First-principles data

crystal; symmetry; method; result
monoclinic Fr5AmO6; C2/m; r2SCAN shifted to the HSE06 gap; "refractive index at 589 nm (along b) 1.75; refractive index at 589 nm (at 3° from a) 1.88; refractive index at 589 nm (nearly perpendicular to the ab plane) 2.05"
BaCu4VO(PO4)4; P4212; r2SCAN+U shifted to the HSE06 gap; "refractive index at 589 nm (across c) 1.86; refractive index at 589 nm (along c) 1.85"